According to r2SCAN, VFeSb (space group F-43m) has a bulk modulus of 175 GPa.